Computed values

Q: What does HSE give for Hf<sub>4</sub>WAl<sub>2</sub>Si in I4/mcm, No. 140?
A: The computed band gap is 0.00 eV.

Q: What does r²SCAN+rVV10 give for ZnSi2O5 in P21/c?
A: The computed band gap is 4.46 eV.

Q: What does r²SCAN give for GaHfN2 in P2/m?
A: The computed band gap is 1.39 eV.

Q: What does HSE give for CuMgFeRuO<sub>6</sub> in P1, No. 1?
A: The computed band gap is 2.28 eV.

Q: What does HSE give for NaSrRuTcO<sub>6</sub> in R3, No. 146?
A: The computed band gap is 0.93 eV.

Q: What does r²SCAN+rVV10 give for SiTeO<sub>5</sub> in Pnma, No. 62?
A: The computed band gap is 2.53 eV.

Q: What does r²SCAN give for Ag<sub>2</sub>Zn<sub>2</sub>O<sub>5</sub> in P-3m1, No. 164?
A: The computed band gap is 0.00 eV.

Q: What does r²SCAN give for KOsO<sub>3</sub> in R-3, No. 148?
A: The computed band gap is 0.86 eV.